Calculated properties

At the r2SCAN level, Ag$_3$CuNb$_6$ (Amm2, orthorhombic) shows an Ag–neighbour distance averaged over the 14 closest atoms of 3.008 Å.
At the r2SCAN level, Ag$_3$AuTa$_6$ (Amm2, orthorhombic) shows an Ag–neighbour distance averaged over the 14 closest atoms of 3.028 Å.
At the r2SCAN level, AgAu$_3$Ta$_6$ (Amm2, orthorhombic) shows an Ag–neighbour distance averaged over the 14 closest atoms of 3.026 Å.